DFT results

According to G0W0 with the Bethe-Salpeter equation (from r2SCAN), calcium metagermanate wollastonite (No. 2) has a lowest zero-momentum exciton energy EX (G0W0/BSE) of 5.89 eV and a calculated binding energy of the exciton associated with the optical gap of 0.84 eV.
At the G0W0 with the Bethe-Salpeter equation (from r2SCAN) level, C6H7O2N3 (P212121) shows a lowest zero-momentum exciton energy EX (G0W0/BSE) of 2.52 eV, a calculated binding energy of the exciton associated with the optical gap of 0.93 eV and a S1 exciton binding energy on the G₀W₀ band structure of 0.93 eV.
At the G0W0 with the Bethe-Salpeter equation (from r2SCAN) level, kyanite (Al2SiO5) (P-1) shows a lowest zero-momentum exciton energy EX (G0W0/BSE) of 8.81 eV and a calculated binding energy of the exciton associated with the optical gap of 0.65 eV.
According to G0W0 with the Bethe-Salpeter equation (from r2SCAN), monoclinic aluminum tantalate (No. 12) has a lowest zero-momentum exciton energy EX (G0W0/BSE) of 5.71 eV and a calculated binding energy of the exciton associated with the optical gap of 1.35 eV.
According to G0W0 with the Bethe-Salpeter equation (from r2SCAN), wolframite-type indium tantalate has a lowest zero-momentum exciton energy EX (G0W0/BSE) of 5.30 eV and a calculated binding energy of the exciton associated with the optical gap of 0.65 eV.
According to G0W0 with the Bethe-Salpeter equation (from r2SCAN), Hg2Mo2O7 (P2/c) has a lowest zero-momentum exciton energy EX (G0W0/BSE) of 3.47 eV and a calculated binding energy of the exciton associated with the optical gap of 0.40 eV.
At the G0W0 with the Bethe-Salpeter equation (from r2SCAN) level, triclinic C17H17O2N (No. 2) shows a lowest zero-momentum exciton energy EX (G0W0/BSE) of 3.97 eV, a calculated binding energy of the exciton associated with the optical gap of 1.34 eV and a S1 exciton binding energy on the G₀W₀ band structure of 1.34 eV.
At the G0W0 with the Bethe-Salpeter equation (from r2SCAN) level, monoclinic GeSSe (No. 14) shows a lowest zero-momentum exciton energy EX (G0W0/BSE) of 2.97 eV and a calculated binding energy of the exciton associated with the optical gap of 0.64 eV.
At the G0W0 with the Bethe-Salpeter equation (from r2SCAN) level, orthorhombic aluminum tetraoxycarbide (No. 36) shows a lowest zero-momentum exciton energy EX (G0W0/BSE) of 5.82 eV and a calculated binding energy of the exciton associated with the optical gap of 0.57 eV.
At the G0W0 with the Bethe-Salpeter equation (from r2SCAN) level, monoclinic C14H9N2Cl (No. 4) shows a lowest zero-momentum exciton energy EX (G0W0/BSE) of 2.83 eV, a calculated binding energy of the exciton associated with the optical gap of 1.67 eV and a S1 exciton binding energy on the G₀W₀ band structure of 1.67 eV.
At the G0W0 with the Bethe-Salpeter equation (from r2SCAN) level, monoclinic indium niobate (No. 13) shows a lowest zero-momentum exciton energy EX (G0W0/BSE) of 4.64 eV and a calculated binding energy of the exciton associated with the optical gap of 0.64 eV.
According to G0W0 with the Wannier-Mott model (from r2SCAN), orthorhombic Ag3PSe4 (No. 31) (remark: with the binding by the Wannier-Mott model) has a lowest zero-momentum exciton energy EX (G0W0/BSE) of 1.61 eV.